First-principles data

amorphous Al2O3 with 7.2 OH groups/nm², B atom (in B2H6; bonded to 3 H, and to O of the surface) of reacted B2H6 (rearranged), coverage 0.90 per nm² / r2SCAN ΔSCF on r2SCAN+rVV10 geometries (remark: its lab check passed, but had no case like this; one small patch, and a learned potential made the glass; the surface is metastable, as it has a lower form; other products may be lower) / EB(B 1s) (adsorbate-free surface E_vac = 0, calibrated to one experimental line) 195.52 eV
silicon (100) surface (2×1) whose dimers each carry one hydrogen atom and one OH group, with all the groups on the same side of the row, B atom (bonded to 3 Cl, and to O of the surface) of intact adsorbed BCl3, coverage 0.85 per nm² / PBEsol ΔSCF on r2SCAN+rVV10 geometries (remark: its lab check passed, but had no case like this; at best metastable, as a reacted form is lower) / EB(B 1s) (adsorbate-free surface E_vac = 0, calibrated to one experimental line) 197.61 eV
bare CoSi2(111), ending in a Si-Co-Si trilayer, B atom (in B2H5; bonded to 4 H and B) of reacted B2H6 (split into B2H5 (on Co and Si) and H (on Co)), coverage 0.91 per nm² / r2SCAN ΔSCF on r2SCAN+rVV10 geometries (remark: its lab check passed, but had no case like this; other products may be lower) / B 1s core-level binding energy relative to EF (calibrated against one experimental peak) 189.44 eV
Ir(111)-(2×2) with 0.25 ML of O in fcc sites, B atom (in B2H4; bonded to 4 H and B) of reacted B2H6 (split into B2H4 (on Ir and O) and 2 × H (on Ir)), coverage 0.98 per nm² / RPBE ΔSCF on r2SCAN+rVV10 geometries (remark: its lab check passed, but had no case like this; other products may be lower) / B 1s core-level binding energy relative to EF (calibrated against one experimental peak) 188.47 eV